Calculated properties

When Si: silicon with 2 Si added, structure 317e91 is calculated with PBEsol, the E_rel (start = 0) is 0.00 eV.